Computed values

| crystal | symmetry | case | functional | remark | result |
|---|---|---|---|---|---|
| Pb2CoWO6 | C2/m | - | r2SCAN+rVV10 | - | density 9.96 g/cm³; energy above competing phases 17 meV/atom; cohesive energy 5.39 eV/atom |
| Fe5Ni7 | C2/m, No. 12 | - | r2SCAN meta-GGA | - | shear modulus 67 GPa; Young's modulus 179 GPa |
| Hf3C2O | C2/m, No. 12 | interstitial sulfur atom | r2SCAN meta-GGA | - | volume that one added S atom takes up 21.1 Å³; change of the cell's net moment with one S atom added 0.00 μB |
| Rh2HfSi | Cmcm, No. 63 | - | r2SCAN meta-GGA | - | energy of formation -1.04 eV/atom |
| MoS5 | Cmcm, No. 63 | - | rev-vdW-DF2 | - | barrier to sliding 3.84 meV/Å²; barrier to sliding, at the harder gap if there are two 3.84 meV/Å² |
| Hg2ZnTe3 | Cc | - | r2SCAN+rVV10 | - | volume 32.4 Å³/atom |
| Ba16LaSc7Mo8O48 | I4/mmm | - | r2SCAN+U | - | volume 14.1 Å³/atom |
| Ca2ZnGe2 | C2/m | - | r2SCAN meta-GGA | - | density 4.37 g/cm³; energy above competing phases 41 meV/atom; cohesive energy 3.32 eV/atom; states at Fermi level 0.13 per eV per atom |
| LuPtP | Pnma | (101) surface | r2SCAN meta-GGA | - | surface energy 1.36 J/m2 |
| V3GeN | Cmcm, No. 63 | - | r2SCAN meta-GGA | - | energy of formation -0.80 eV/atom |
| Ni6AlSi | P4/mmm, No. 123 | - | OFR2 | - | largest atomic moment 0.22 μB; magnetisation 0.15 T; size of the spin polarisation at Fermi level 70 %; lead of parallel spins over the best other order 5 meV per magnetic atom |
| HfZr2Rh3 | Cmcm | (311) surface | r2SCAN+rVV10 | - | surface energy 2.01 J/m2 |
| Sm2NiRh | P21/m | - | r2SCAN meta-GGA | 4f levels left out | calculated band gap 0.00 eV |
| BeCdGe2As4 | I-4, No. 82 | - | r2SCAN+rVV10 | - | density 5.30 g/cm³; energy above competing phases 38 meV/atom; cohesive energy 3.35 eV/atom |
| Nb3Be2B2 | Immm | - | GGA-PBEsol | - | density 6.77 g/cm³; energy above competing phases 18 meV/atom; states at Fermi level 0.34 per eV per atom |
| h-YInO3(11-20) surface | - | - | the study of adsorption in HSE06+D4 (starting from r2SCAN's structures) | - | adsorption energy of F by HSE06+D4 1.031 eV |
| CsK(ClO4)2 | P21/m, No. 11 | - | r2SCAN meta-GGA | - | density 2.96 g/cm³; energy above competing phases 51 meV/atom; cohesive energy 2.92 eV/atom |
| Hf7Re(P2O7)8 | P1, No. 1 | - | r2SCAN meta-GGA | - | energy of formation -2.78 eV/atom |
| NaPt2Se3 | P-3m1, No. 164 | - | r2SCAN+rVV10 | - | net moment 0.00 μB/atom |
| PdGeS(010) surface | Pca21, No. 29 | - | r2SCAN meta-GGA | - | ionization energy 5.79 eV |
| KDyTe2 | R-3m | (10-14) surface | HSE06, as a correction to r2SCAN | 4f levels left out | electron affinity by HSE06 2.93 eV; ionisation energy by HSE06 at the most stable face 4.90 eV |
| K3Ta4O12 | Im-3m, No. 229 | - | HSE06 hybrid DFT | - | calculated band gap 0.00 eV |
| AgMg2GaS4 | I-42m | - | r2SCAN meta-GGA | - | net moment 0.00 μB/atom |
| Y2MgCu2(201) surface | P4/mbm, No. 127 | - | r2SCAN meta-GGA | - | surface energy 1.12 J/m2 |